With ωB97X-D3(BJ), we obtain for the gas-phase oxidative addition Ru(dmbd)(CO)2 + HCl → RuH(dmbd)Cl(CO)2 (dmbd: 2,3-dimethylbutadiene) a q$_{Hirshfeld}$(Ru) in the first reactant of 0.30 e, a Cl–H bond length (reacting bond, second reactant) of 1.28 angstrom, a Mayer bond order in reactant 2 of the Cl–H bond involved in the reaction of 0.99 and a Hirshfeld charge on Cl in the second reactant of -0.13 e.
Calculations on the gas-phase ion-pair formation e⁻ + PdCp(allyl) → PdCp⁺ + allyl⁻ + e⁻ with r²SCAN-D4//ωB97X-D3(BJ) (remark: not checked against measurements) yield a 0 K thermochemical threshold energy of 9.48 eV.